DFT results

Crystal & System & Functional & Remark & Result \\
\hline
unsupported 6-cation-layer HfO2 (101) slab cleaved from the tetragonal P42/nmc phase & indexed on a 3.6 × 3.6 × 5.2 Å cell, bare, doped with 1 Ti for Hf per 45 Å² cell, dopants in the outermost cation layer & r2SCAN+rVV10 & not checked against measurements; includes the doped film's leaving its phase & E_sol vs. TiO2 (rutile, consumed) and HfO2 (monoclinic, released) -0.696 eV per Ti; vacuum-level step change ΔΔE_vac (doped minus undoped, dopant side minus opposite side) 2.41 eV \\
freestanding ZrO2 membrane with (100) faces and 6 cation layers, derived from the polar oIII polymorph (Pca2_1) & polar axis c, 1×2 cell, bare, doped with 1 Ti for Zr per 51 Å² cell, dopants in the outermost cation layer & LDA on r2SCAN+rVV10 geometries & not checked against measurements & E_sol vs. TiO2 (rutile, consumed) and ZrO2 (monoclinic, released) -0.774 eV per Ti; vacuum-level step change ΔΔE_vac (doped minus undoped, dopant side minus opposite side) 0.78 eV \\
freestanding Hf0.5Zr0.5O2 membrane with (001) faces and 6 cation layers, derived from the polar oIII polymorph (Pca2_1) & polar axis c, Hf and Zr in alternate planes, 1×2 cell, with 2 × (OH⁻ added on the positive face and H⁺ added on the negative face), doped with 1 Ti for Hf per 53 Å² cell, dopants in the outermost cation layer at the polarization's negative face & LDA on r2SCAN+rVV10 geometries & not checked against measurements & E_sol vs. TiO2 (rutile, consumed) and HfO2 (monoclinic, released) -0.400 eV per Ti \\